Formula  Space group  System  Method  Mean NN distance [Å]  Minimum first-shell coordination distance d_min of Au [Å]  Longest Au bond length in the first coordination shell [Å]
Ta2Au3  #139  uniaxial ε_[100] = +2%, ε_⊥ = 0  r2SCAN  2.881  2.874  3.026